First-principles data

MgGaAlO4 (space group Cm), Pb substituting for Al (6-fold site), 1 in 8 / WC (remark: doubtful: it includes the strain energy of another functional's geometry) / substitution energy E_sub 7.2 eV
Ti4N3 (space group Cmmm), Mo substituting for Ti (5-fold site), 1 in 16 / PET-OMAD-S (machine-learned potential) / substitution energy E_sub 2.6 eV
TiPt3S8 (space group P-3m1), substitutional Bi impurity at the Pt site (site 1 of 2), 1 in 12 / rVV10 / substitution energy E_sub 1.5 eV
CaZn11 (space group I4_1/amd), substitutional Mg impurity at the Zn site (site 1 of 3), 1 in 22 / GGA-PBEsol / substitution energy E_sub -0.3 eV
KCuS (space group P6_3/mmc), substitutional Ba impurity at the K site, 1 in 8 / HSE (remark: doubtful: it includes the strain energy of another functional's geometry) / substitution energy E_sub 0.2 eV
MgTaRuCo (space group F-43m), substitutional Rh impurity at the Co site, 1 in 8 / MS0 (remark: doubtful: it includes the strain energy of another functional's geometry) / substitution energy E_sub -1.0 eV
CuAl2-type Ta2Ni, substitutional Li impurity at the Ni site, 1 in 8 / MS0 (remark: doubtful: it includes the strain energy of another functional's geometry) / substitution energy E_sub 2.5 eV
GeS2 (space group P42/nmc), Sn substituting for Ge, 1 in 8 / MACE-MPA-0+D3(BJ) (machine-learned potential) / substitution energy E_sub -0.1 eV
BaNb7O9 (space group P4/mmm), substitutional vanadium impurity at the Nb site (site 3 of 3), 1 in 14 / GGA-PBEsol / substitution energy E_sub 0.2 eV
Ti5Pd (space group Cmmm), substitutional vanadium impurity at the Ti site (site 2 of 3), 1 in 20 / HSE / substitution energy E_sub -0.1 eV
Lu2Au2In (space group P4/mbm), Zn substituting for Au, 1 in 12 / r²SCAN / substitution energy E_sub 1.0 eV
MgPt4Zn3 (space group I4/mmm), substitutional Cd impurity at the Zn site (next to 4 Mg and 8 Pt), 1 in 15 / MS-B86bl (remark: doubtful: it includes the strain energy of another functional's geometry) / substitution energy E_sub 0.7 eV
LaAuOS (space group P2_1), substitutional N impurity at the O site (site 2 of 2), 1 in 8 / HSE (remark: doubtful) / substitution energy E_sub 5.8 eV
Ni5GeSi (space group P4/mmm), substitutional Zn impurity at the Ge site, 1 in 4 / DFT-LDA (remark: doubtful: it includes the strain energy of another functional's geometry) / substitution energy E_sub 0.7 eV
InGa5PAs5 (space group Pm), substitutional Zn impurity at the Ga site (site 4 of 5), 1 in 10 / PET-OMat-S+D3(BJ) (machine-learned potential) / substitution energy E_sub 0.5 eV
In7As5Sb2 (space group I-4m2), substitutional Pb impurity at the In site (site 4 of 4), 1 in 14 / GGA-PBEsol / substitution energy E_sub 1.1 eV